Formula & Space group & Method & Result \\
\hline
AgCdRbTe$_{2}$ & I-4m2 & r2SCAN+rVV10 & electron eff. mass (ab plane) 0.20 m0; electron effective mass along c 0.16 m0 \\
AsLa$_{4}$S$_{2}$Sb & P2/m & r2SCAN+rVV10 & interband ε$_{2}$ at 0.5 eV 18; interband ε$_{2}$ at 0.75 eV 6.3; interband ε$_{2}$ at 1 eV 3.2; interband ε$_{2}$ at 1.25 eV 1.7; interband ε$_{2}$ at 1.5 eV 1.2; interband ε$_{2}$ at 2 eV 4.2 \\